Computed values

Pt4SeS3Te4, sheet by PBEsol (remark: doubtful: the cell and its end members may not have kept one structure) -> mixing energy relative to isostructural PtSeTe and PtSTe sheets -1.530 meV atom⁻¹